{"formula": "Sn3SiGe4", "sg": "Cm", "case": "neutral Sn vacancy defect (site 1 of 6), simulation box of 48 atoms", "xc": "r2SCAN meta-GGA", "remark": "doubtful: a label or description may not fit the structure that was computed", "mean outward shift of the defect site's first shell of neighbours [Å]": -0.742}
{"formula": "NiRhF6", "sg": "P312", "case": "(11-20) surface, 9.5 Å film", "xc": "HSE06 hybrid DFT", "net magnetic moment [μB/atom]": 0.38}
{"formula": "Ta2MoPt5", "sg": "Cmmm", "xc": "r2SCAN meta-GGA", "density of states within about 0.4 eV of the Fermi level [states/eV per atom]": 0.556, "energy of mixing from Mo3Pt5 and Ta3Pt5 in the Cmmm structure [meV/atom]": -117.7}
{"formula": "Hf2NbGe", "sg": "P4/mmm", "case": "(110) slab, 4.9 Å slab", "xc": "vdW-DF3-opt2", "density of states within about 0.2 eV of the Fermi level [states/eV per atom]": 1.441}